DFT results

La4 N1 Zn2 (C2/m, No. 12)
functional: r2SCAN meta-GGA
G: 18 GPa
E: 47 GPa

Al3 C8 Ta12 (P63/mcm, No. 193), neutral missing aluminum atom
functional: r2SCAN meta-GGA
change in total cell magnetization due to one vacancy: 0.00 μ_B

Ag2 S5 Sr2 Zr1 (C2/m, No. 12)
functional: HSE06 hybrid DFT
calculated band-gap energy: 1.16 eV

Cd2 Hg2 Mg1 Te5 (I-4m2, No. 119)
functional: G0W0 with spin-orbit coupling
calculated band-gap energy: 0.94 eV

CsLaCdTe3 (Cmcm)
functional: DD-r2SCANH with spin-orbit coupling
calculated band-gap energy: 2.67 eV

Cu2MgSiSeS3 (Cm)
functional: r2SCAN meta-GGA
remark: no self-trapped carrier was found
stabilisation energy of the self-trapped hole relative to the delocalised hole: 0.00 eV

Hf2 O7 Pr2 (Fd-3m, No. 227)
functional: r2SCAN meta-GGA
E_f: -3.78 eV atom⁻¹

wolframite-type MnMoO4 (P2/c)
functional: HSE06 hybrid DFT
calculated band-gap energy: 2.15 eV